First-principles data

[DFT-LDA] barium zinc indium germanide (Ba6Zn3InGe4) (space group C2, #5) (remark: doubtful: it includes the strain energy of another functional's geometry): energy of mixing from Ba3Zn2Ge2 and Ba3In2Ge2 in the Immm structure = 5.107 meV/atom